crystal & symmetry & theory & formation energy [eV/atom] \\
\hline
Cs3Rh2I9 & P-3m1 & r²SCAN+rVV10 & -0.9 \\
NbRuAs & F-43m, no. 216 & r2SCAN & -0.6 \\